Computed values

Q: What does r²SCAN give for Mn6NiPt [P4/mmm]?
A: The Mn 3d electron count per atom (filled states) is 5.6, the normalized first moment of the occupied Mn 3d projected density of states about E_F is -3.21 eV, the Ni 3d electron count per atom (filled states) is 8.9, the normalized first moment of the occupied Ni 3d projected density of states about E_F is -1.95 eV, the Pt 5d electron count per atom (filled states) is 9.1 and the normalized first moment of the occupied Pt 5d projected density of states about E_F is -4.01 eV.

Q: What does r²SCAN give for Sc9In2Ga [P4/mmm]?
A: The Ga 4s electron count per atom (filled states) is 1.3, the normalized first moment of the occupied Ga 4s projected density of states about E_F is -6.35 eV, the Ga 4p electron count per atom (filled states) is 2.9 and the normalized first moment of the occupied Ga 4p projected density of states about E_F is -1.88 eV.

Task: estimate the r²SCAN result for AuC3Ta4 [P6_3/mmc].
Answer: ρλ product along the least favorable axis 24.3 ×10⁻¹⁶ Ω m²

Q: What does r²SCAN give for Ga4PdPtSr2 [Amm2]?
A: The L* is 78, the a* coordinate in CIELAB color space is 6, the color parameter b* is 11 and the C* is 13.

Task: estimate the r2SCAN+rVV10 result for Sr3Te8Y4 [C2/m].
Answer: Y 4d electron count per atom (filled states) 2.0, Te 5s electron count per atom (filled states) 1.7, normalized first moment of the occupied Te 5s projected density of states about E_F -12.08 eV, Te 5p electron count per atom (filled states) 4.9 and normalized first moment of the occupied Te 5p projected density of states about E_F -3.69 eV

Task: estimate the r2SCAN+U shifted to the HSE06 gap result for FeO12P3SnSr [R-3].
Answer: direct absorption edge (α = 1 μm⁻¹) 4.32 eV, theoretical optical absorption onset relative to E_g 0.02 eV, direct absorption edge (α = 10 μm⁻¹) 4.57 eV, α_direct at λ = 589 nm 0.00 per μm and maximum theoretical PV efficiency for a 0.5-micrometer-thick absorber (direct absorption only) 0.0 %

Task: estimate the r2SCAN+U result for Ce4CBr2Cl3 [C2/m].
Answer: magnetization 0.025 T and spin polarization of the density of states at the Fermi level -19 %

Task: estimate the r²SCAN result for CrFe4Ti5 [P4/mmm].
Answer: ε_2 at 3 eV excluding the intraband (Drude) term 31 and ε_2 at 5 eV excluding the intraband (Drude) term 10